Computed values

When the (11-20) In3GaP2Sb2 surface (No. 160) (slab thickness = 6.5 Å) is calculated with r2SCAN+D3(BJ)-ATM, the γ_surf is 0.67 J m-2.